First-principles data

At the mBEEF level, a (110) slab of RbSb₂ (space group C2/m) (8.0 Å thick film) shows an ionization potential of 3.38 eV.
According to r²SCAN+rVV10, a 2D sheet of Sn₂PtS₆ (space group C2/m) (thickness 1 layer) has an ionization potential of 6.63 eV.
According to HISS, the (001) surface of RbBeI3 (space group C2/m) (18.0 Å film) has an ionization potential of 6.76 eV.
According to PBEsol, the (100) surface of In2Ga2S5Se (space group C2) (13.9 Å film) (remark: doubtful: the cells may differ in a second way, such as a distortion that only some of them made, so their differences needn't come from the stated change) has an ionization potential of 6.04 eV.
According to HSE06, the (100) surface of Li5CuO4 (space group C2/m) (4.5 Å film) has an ionization potential of 6.57 eV.
According to PBEsol, the (100) surface of SrSeO3 (space group Pnma) (18.7 Å film) has an ionization potential of 5.62 eV.
At the sX-LDA level, a (100) slab of KSnH (space group Ama2) (7.0 Å thick film) shows an ionization potential of 2.87 eV.
According to PBEsol, a (001) slab of Ca₂FeN₂ (space group C2/m) (16.9 Å thick film) (remark: not the ground state) has an ionization potential of 1.72 eV.
At the r2SCAN level, the (10-10) surface of FrMnBr3 (space group P63/mmc) (13.2 Å film) (remark: not the ground state) shows an ionization potential of 5.02 eV.
According to r2SCAN, the (100) surface of Ni2Ge3O8 (space group C2/m) (9.4 Å film) has an ionization potential of 5.62 eV.
At the LDA level, a (100) slab of Mg₃SSe₂ (space group Immm) (9.5 Å thick film) shows an ionization potential of 5.09 eV.
According to HSE06, a (001) slab of ordered Rb₀.₈K₀.₂I (space group I4/mmm) (18.1 Å thick film) has an ionization potential of 6.27 eV.
According to r2SCAN, a (010) slab of CsOsNO₃ (space group Pnma) (7.3 Å thick film) has an ionization potential of 7.29 eV.
According to PBEsol, a (110) slab of SrAgBi (space group F4̄3m) (5.0 Å thick film) has an ionization potential of 3.10 eV.
According to vdW-DF2, a (100) slab of SrInN (space group P4/nmm) (5.8 Å thick film) has an ionization potential of 3.28 eV.
At the r2SCAN level, a (110) slab of Ca₂AuN (space group Cmcm) (3.4 Å thick film) shows an ionization potential of 2.65 eV.
According to revTPSS, a (112̄0) slab of Na₄HgP₂ (space group R3̄m) (9.9 Å thick film) has an ionization potential of 3.49 eV.
At the PBEsol level, a (0001) slab of CdO (space group P6₃/m) (3.7 Å thick film) shows an ionization potential of 6.15 eV.
According to HISS, the (110) surface of Ba2AuSb (space group Fm-3m) (8.6 Å film) has an ionization potential of 3.35 eV.
At the r2SCAN level, a (100) slab of In₃Al₂AsSb₄ (space group C2) (5.0 Å thick film) shows an ionization potential of 4.88 eV.
At the LDA level, a 2D sheet of ZnAs₂F₁₂ (space group P1̄) (thickness 1 layer) shows an ionization potential of 10.57 eV.
At the HSEsol level, a 2D sheet of ZrPtSe₄ (space group C2/m) (thickness 1 layer) shows an ionization potential of 5.75 eV.
According to HSE06, the (110) surface of YCrO4 (space group I41/amd) (5.0 Å film) (remark: doubtful: this k-mesh is coarse for a metal) has an ionization potential of 7.06 eV.
At the PBEsol level, a (100) slab of HCdOF (space group Pmn2₁) (12.1 Å thick film) shows an ionization potential of 6.40 eV.